DFT results

crystal, symmetry, case, functional, remark, E_f [eV]
Zn2PtCo, "P4/mmm, no. 123", "neutral vacancy on the platinum sublattice, 32-atom simulation cell, with respect to the elemental phases", r2SCAN+rVV10, -, 1.98
Ni2ZrSc, "Fm-3m, no. 225", "neutral scandium on the nickel site, 32-atom simulation cell, with respect to the elemental phases", PET-OMat-S (machine-learned potential), -, 2.16
IrRuY4, "C2/c, no. 15", "neutral vacancy on the ruthenium sublattice, 24-atom simulation cell, with respect to the elemental phases", PET-OMat-S (machine-learned potential), -, 1.64
TiTaCu2Ge4, P4mm, "neutral Ta vacancy, 32-atom cell, from the pure elements", mBEEF, doubtful: it includes the strain energy of another functional's geometry, 2.16
AlIn3P2As2, "C2, no. 5", "neutral vacancy on the arsenic sublattice, 32-atom simulation cell, with respect to the elemental phases", BEEF-vdW, doubtful: it includes the strain energy of another functional's geometry, 2.27
Rh2Ta, "P63/mmc, no. 194", "neutral vacancy on the rhodium sublattice (11-fold site), Rh-rich limit, 36-atom supercell", GGA-PBEsol, -, 1.27
Bi3Ba5O, "Fmmm, no. 69", "neutral vacancy on the bismuth sublattice (site 2 of 3), 36-atom simulation cell, with respect to the elemental phases", r²SCAN, -, 2.15
Ag4Pd5Pt, "P4/mmm, no. 123", "neutral platinum on the silver site (site 2 of 2), 40-atom simulation cell, with respect to the elemental phases", GGA-PBEsol, -, 0.09
MgCd2SnO4, Amm2, "neutral Cd-on-Mg antisite, 32-atom cell, from the pure elements", PET-OMat-S+D3(BJ) (machine-learned potential), doubtful: a label or description may not fit the structure that was computed, 3.29
ordered Hf0.5Ti0.5N, "R3m, no. 160", "neutral vacancy on the nitrogen sublattice (next to 3 Hf and 1 Ti), 28-atom simulation cell, with respect to the elemental phases", MACE-MPA-0 (machine-learned potential), -, 3.39
ordered Sc3Ga0.25Al0.75, "P4/mmm, no. 123", "neutral scandium self-interstitial, 32-atom simulation cell, with respect to the elemental phases", r2SCAN+SOC, doubtful: it includes the strain energy of another functional's geometry, 3.30
CaZn4Al2, I4/mmm, "neutral Zn vacancy, 28-atom cell, from the pure elements", SevenNet-0 (machine-learned potential), -, 0.38
TiSn3S6Se2, P3m1, "neutral S vacancy (site 4 of 6), 36-atom cell, from the pure elements", rVV10, -, 1.32
digallium triselenide, "I41md, no. 109", "neutral selenium on the gallium site, Ga-rich limit, 40-atom supercell", DFT-LDA, doubtful: it includes the strain energy of another functional's geometry, 3.67
Ni4Pd3IrSi8, "Cm, no. 8", "neutral interstitial carbon, 32-atom simulation cell, with respect to the elemental phases", GGA-PBEsol, -, 2.57
V5B2Ge, I4/mcm, "neutral V vacancy (14-fold site), 32-atom cell, from the pure elements", r2SCAN+rVV10, doubtful: it includes the strain energy of another functional's geometry, 3.68
Hf3AlCN, P-3m1, "neutral Hf interstitial, 48-atom cell, from the pure elements", BEEF-vdW, doubtful: it includes the strain energy of another functional's geometry, 2.17
WTa3S6Te2, "P1, no. 1", "neutral vacancy on the sulfur sublattice (site 5 of 6), 24-atom simulation cell, with respect to the elemental phases", rVV10, -, 3.60
Sn4Si3Ge5, "P3m1, no. 156", "neutral tin on the silicon site (site 1 of 3), 36-atom simulation cell, with respect to the elemental phases", r2SCAN+D3(BJ), doubtful: it includes the strain energy of another functional's geometry, 0.11
Fe2NbSr3O9, "P-3m1, no. 164", "neutral niobium on the strontium site (site 2 of 2), 45-atom simulation cell, with respect to the elemental phases", r²SCAN, doubtful, 1.15
CaSnBr4, C2/m, "neutral O interstitial, 36-atom cell, from the pure elements", HSE, doubtful: it includes the strain energy of another functional's geometry, 0.47
Nb2HfSnS8, "P2/m, no. 10", "neutral vacancy on the sulfur sublattice (next to 1 Hf and 2 Nb), 24-atom simulation cell, with respect to the elemental phases", PET-OMat-S (machine-learned potential), doubtful: it includes the strain energy of another functional's geometry, 2.47
Hg3S2F2, "I213, no. 199", "neutral vacancy on the mercury sublattice, 28-atom simulation cell, with respect to the elemental phases", SevenNet-l3i5 (machine-learned potential), "doubtful: the cell, or its vacuum, may be too small for this result", 1.22
Hf3PTe3, P21/m, "neutral Te vacancy (3-fold site), 28-atom cell, from the pure elements", BEEF-vdW, doubtful: it includes the strain energy of another functional's geometry, 2.83